Computed values

Within PW91, ZrSn3S8 (space group R-3m) is found to have an electron band mass of 0.45 mₑ.
zircon-type bismuth vanadate (uniaxial strain ∥ [110]: -2.4%) was studied in DFT (PBE), where its electron band mass equals 1.21 mₑ.
Ga2Al2SiO8 (space group C2/m) (under biaxial strain of +1.6% in the (001) plane) was studied in DFT (PBE), where its electron band mass equals 0.36 mₑ.
LuAlN2 (space group I41/amd) was studied in LAK (remark: doubtful), where its electron band mass equals 0.35 mₑ.
Within GLLB-SC, ZrPCl (space group P3m1) (remark: doubtful) is found to have an electron band mass of 1.26 mₑ.
Within DFT (PBEsol), B1 lithium chloride (under biaxial strain of +0.8% in the (110) plane) is found to have an electron band mass of 0.46 mₑ.
Within DFT (PBEsol), Sc2InAl2N5 (space group Immm) is found to have an electron band mass of 0.65 mₑ.
Within DFT (r2SCAN), Tl2BiSbTe4 (space group C2/m) is found to have an electron band mass of 0.12 mₑ.
MgZnO2 (space group R-3m) (under biaxial strain of +2% in the (0001) plane) was studied in mBJ, where its electron band mass equals 0.38 mₑ.
Within DFT (r2SCAN), W4S7Se (space group P3m1) (remark: doubtful) is found to have an electron band mass of 0.58 mₑ.
cubic K2SiF6 (space group Fm-3m) (-1.6% uniaxial strain along [001]) was studied in PBE+D3, where its electron band mass equals 0.57 mₑ.
GaAlPSb (space group Pmm2) was studied in DFT (LDA) (remark: doubtful: the gap is so narrow that the bands may be inverted), where its electron band mass equals 0.15 mₑ.